compound & space group & functional & remark & result \\
\hline
AsRbZn & P6$_{3}$/mmc & GGA-PBEsol & - & C33 47.23 GPa; C44 15.09 GPa; ν (Hill average) 0.221; polycrystalline P-wave velocity 3.841 km/s; isotropic aggregate V$_{S}$ 2.299 km/s; θ$_{D}$^el 250.4 K \\
SrC6 & R-3m & HSEsol & - & C33 116.2 GPa; C44 20.34 GPa; ν (Hill average) 0.233 \\
AgAlPdPt & I4/mmm & GGA-PBEsol & - & C33 218.2 GPa; C44 80.47 GPa; ν (Hill average) 0.338; polycrystalline P-wave velocity 4.587 km/s; isotropic aggregate V$_{S}$ 2.269 km/s; θ$_{D}$^el 308.6 K \\
GeSiTi$_{2}$Zr$_{2}$ & P4mm & HISS & - & C33 299.6 GPa; C44 96.30 GPa; ν (Hill average) 0.292; polycrystalline P-wave velocity 6.322 km/s; isotropic aggregate V$_{S}$ 3.426 km/s; θ$_{D}$^el 436.9 K \\
Ba$_{2}$GeLi$_{3}$ & R-3m & r²SCAN & doubtful: it relaxed to a cell whose proportions differ from the given one's by over 8% & C33 19.43 GPa; C44 2.22 GPa; ν (Hill average) 0.371; polycrystalline P-wave velocity 2.656 km/s; isotropic aggregate V$_{S}$ 1.203 km/s; θ$_{D}$^el 130.2 K \\
AgGe$_{2}$Ta & P4/nmm & HSE & - & C33 188.4 GPa; C44 54.62 GPa; ν (Hill average) 0.319; polycrystalline P-wave velocity 4.505 km/s; isotropic aggregate V$_{S}$ 2.323 km/s; θ$_{D}$^el 303.0 K \\
La2CdCuSi2 & P-6m2 & GGA-PBEsol & - & C33 80.01 GPa; C44 41.95 GPa; isotropically averaged Drude plasma energy 2.549 eV; intraband plasma frequency ω$_{p}$ (E ∥ ab) 2.737 eV; directionally averaged resistivity–mean free path product 18.87 10⁻¹⁶ Ω m²; basal-plane resistivity scaling figure of merit (ρ$_{0λ}$) 18.01 10⁻¹⁶ Ω m² \\
LiS$_{8}$Y$_{5}$ & I-4 & GGA-PBEsol & - & C33 160.2 GPa; C44 39.41 GPa; frequency of the highest optical mode at Γ in the computed cell 315.5 1/cm; ν (Hill average) 0.264; polycrystalline P-wave velocity 5.689 km/s; isotropic aggregate V$_{S}$ 3.223 km/s \\
AsFNa$_{2}$Sr & P4/mmm & GGA-PBEsol & - & C33 84.37 GPa; C44 23.39 GPa; ν (Hill average) 0.202; polycrystalline P-wave velocity 4.731 km/s; isotropic aggregate V$_{S}$ 2.892 km/s; θ$_{D}$^el 345.3 K \\
AlPd$_{8}$ & I4/mmm & GGA-PBEsol & - & C33 239.2 GPa; C44 88.57 GPa; ν (Hill average) 0.370; polycrystalline P-wave velocity 4.946 km/s; isotropic aggregate V$_{S}$ 2.244 km/s; θ$_{D}$^el 309.6 K \\
GeHg$_{2}$Te$_{4}$ & I-42m & rev-vdW-DF2 & - & C33 31.09 GPa; C44 16.60 GPa; ν (Hill average) 0.314; polycrystalline P-wave velocity 2.427 km/s; isotropic aggregate V$_{S}$ 1.263 km/s; θ$_{D}$^el 127.9 K \\
LaP$_{2}$Sc & P4/mmm & HSE12s & - & C33 192.8 GPa; C44 45.67 GPa; ν (Hill average) 0.226; polycrystalline P-wave velocity 6.090 km/s; isotropic aggregate V$_{S}$ 3.623 km/s; θ$_{D}$^el 416.2 K \\